DFT results

With r2SCAN, we obtain for NbTiAs₂ (P3̄m1, trigonal) an average QTAIM atomic volume of Ti of 10.5 Å3, an average QTAIM atomic volume of Nb of 14.7 Å3 and an average QTAIM atomic volume of As of 22.9 Å3.

Calculations on TiGaInF₆ (C2, monoclinic) with r2SCAN+U yield an average QTAIM atomic volume of In of 37.5 Å3, an average QTAIM atomic volume of Ga of 27.5 Å3, an average QTAIM atomic volume of Ti of 6.5 Å3 and an average QTAIM atomic volume of F of 15.7 Å3.

With r2SCAN+rVV10, we obtain for MgAuBi (F-43m) an average QTAIM atomic volume of Mg of 7.2 Å3, an average QTAIM atomic volume of Au of 32.4 Å3 and an average QTAIM atomic volume of Bi of 32.8 Å3.

Calculations on YbCa₂SbO₆ (Pc, monoclinic) with r2SCAN yield an average QTAIM atomic volume of Ca of 11.6 Å3, an average QTAIM atomic volume of Yb of 12.7 Å3, an average QTAIM atomic volume of Sb of 8.9 Å3 and an average QTAIM atomic volume of O of 14.1 Å3.

With r2SCAN, we obtain for Al₃PdRhNiHf₃ (P6̄, hexagonal) an average QTAIM atomic volume of Hf of 14.0 Å3, an average QTAIM atomic volume of Ni of 24.4 Å3, an average QTAIM atomic volume of Rh of 25.4 Å3, an average QTAIM atomic volume of Pd of 25.2 Å3 and an average QTAIM atomic volume of Al of 10.5 Å3.

Calculations on TaSc₅ (Amm2, orthorhombic) with r2SCAN yield an average QTAIM atomic volume of Sc of 18.1 Å3 and an average QTAIM atomic volume of Ta of 41.7 Å3.

Calculations on Ru₂CsO₈ (R3̄m, rhombohedral) with r2SCAN yield an average QTAIM atomic volume of Cs of 33.0 Å3, an average QTAIM atomic volume of Ru of 11.5 Å3 and an average QTAIM atomic volume of O of 17.9 Å3.

With r2SCAN, we obtain for Ga₄Pt₂La₃ (C2/m, monoclinic) an average QTAIM atomic volume of La of 23.2 Å3, an average QTAIM atomic volume of Pt of 27.5 Å3 and an average QTAIM atomic volume of Ga of 20.6 Å3.

Calculations on PtNi₈LaCa₂ (R3̄m, rhombohedral) with r2SCAN yield an average QTAIM atomic volume of Ca of 12.3 Å3, an average QTAIM atomic volume of La of 19.4 Å3, an average QTAIM atomic volume of Ni of 14.0 Å3 and an average QTAIM atomic volume of Pt of 23.3 Å3.

With r2SCAN, we obtain for NdAlH6 (R-3m) an average QTAIM atomic volume of Nd of 17.9 Å3, an average QTAIM atomic volume of Al of 4.4 Å3 and an average QTAIM atomic volume of H of 8.6 Å3.

With r2SCAN, we obtain for Ca₂CO₃F₂ (Pbcn, orthorhombic) an average QTAIM atomic volume of Ca of 11.5 Å3, an average QTAIM atomic volume of C of 2.8 Å3, an average QTAIM atomic volume of O of 13.6 Å3 and an average QTAIM atomic volume of F of 13.3 Å3.

With r2SCAN, we obtain for Pt₂La₃ (R3̄, rhombohedral) an average QTAIM atomic volume of La of 25.4 Å3 and an average QTAIM atomic volume of Pt of 31.7 Å3.

Calculations on Ga₄PtPd₃Ba₂ (P4̄m2, tetragonal) with r2SCAN yield an average QTAIM atomic volume of Ba of 24.8 Å3, an average QTAIM atomic volume of Pd of 23.2 Å3, an average QTAIM atomic volume of Pt of 24.7 Å3 and an average QTAIM atomic volume of Ga of 17.1 Å3.

With r2SCAN, we obtain for NaLi3Mg4F12 (Im-3) an average QTAIM atomic volume of Na of 8.5 Å3, an average QTAIM atomic volume of Li of 3.3 Å3, an average QTAIM atomic volume of Mg of 4.3 Å3 and an average QTAIM atomic volume of F of 14.1 Å3.

With r2SCAN+rVV10, we obtain for URbI₂Br₈ (P1̄, triclinic) an average QTAIM atomic volume of Rb of 29.1 Å3, an average QTAIM atomic volume of U of 18.6 Å3, an average QTAIM atomic volume of I of 43.9 Å3 and an average QTAIM atomic volume of Br of 38.0 Å3.

With r2SCAN, we obtain for PdMoTi₂ (Fm3̄m, cubic) an average QTAIM atomic volume of Ti of 10.1 Å3, an average QTAIM atomic volume of Mo of 20.5 Å3 and an average QTAIM atomic volume of Pd of 20.7 Å3.

With r2SCAN, we obtain for LaIrPtGa5 (Imm2) an average QTAIM atomic volume of La of 22.5 Å3, an average QTAIM atomic volume of Ir of 23.6 Å3, an average QTAIM atomic volume of Pt of 23.8 Å3 and an average QTAIM atomic volume of Ga of 15.7 Å3.

Calculations on PdDyAs (Pnma, orthorhombic) with r2SCAN yield an average QTAIM atomic volume of Dy of 16.0 Å3, an average QTAIM atomic volume of Pd of 19.4 Å3 and an average QTAIM atomic volume of As of 21.9 Å3.

With r2SCAN, we obtain for Pd5Al2Si (Pbam) an average QTAIM atomic volume of Pd of 18.0 Å3, an average QTAIM atomic volume of Al of 6.6 Å3 and an average QTAIM atomic volume of Si of 10.4 Å3.

Calculations on Ni₃Ta (P2₁/m, monoclinic) with r2SCAN yield an average QTAIM atomic volume of Ta of 12.5 Å3 and an average QTAIM atomic volume of Ni of 11.8 Å3.

Calculations on Fe₄NbSc (F4̄3m, cubic) with r2SCAN yield an average QTAIM atomic volume of Sc of 10.3 Å3, an average QTAIM atomic volume of Nb of 16.6 Å3 and an average QTAIM atomic volume of Fe of 14.4 Å3.

Calculations on VLiHP₃O₁₀ (P2/c, monoclinic) with r2SCAN+U yield an average QTAIM atomic volume of Li of 4.0 Å3, an average QTAIM atomic volume of V of 7.9 Å3, an average QTAIM atomic volume of H of 1.2 Å3, an average QTAIM atomic volume of P of 2.8 Å3 and an average QTAIM atomic volume of O of 17.1 Å3.

Calculations on HfZr2Pd2 (P4/mbm) with r2SCAN yield an average QTAIM atomic volume of Hf of 20.5 Å3, an average QTAIM atomic volume of Zr of 15.2 Å3 and an average QTAIM atomic volume of Pd of 23.6 Å3.

Calculations on BaIn11Sn (C2/m) with r2SCAN yield an average QTAIM atomic volume of Ba of 30.9 Å3, an average QTAIM atomic volume of In of 28.0 Å3 and an average QTAIM atomic volume of Sn of 30.1 Å3.